orthorhombic Pb3ZnSTe3 (Amm2, #38); HSE12; calculated band gap Eg: 1.28 eV
rhombohedral Cu7Al (R-3m, #166), (11-20)-oriented surface, thickness t = 5.2 Å; HSE06; calculated band gap Eg: 0.00 eV
tetragonal Ag6GeSO8 (I41/amd, #141); HSE06; calculated band gap Eg: 0.79 eV
trigonal HgZn2Te3 (P3m1, #156); r2SCAN; calculated band gap Eg: 0.65 eV
tetragonal Sr4PbS5 (I4/m, #87), (110)-oriented surface, thickness t = 13.3 Å; HSE06; calculated band gap Eg: 3.17 eV
tetragonal Li2AgAsS4 (I-42m, #121); r2SCAN; calculated band gap Eg: 1.71 eV
MoCo2Ni (I-4m2), (100) surface, 5.3 Å film; HSE06; calculated band gap Eg: 0.00 eV
orthorhombic LaO2 (Amm2, #38), (010)-oriented surface, thickness t = 3.7 Å; PBEsol; calculated band gap Eg: 2.59 eV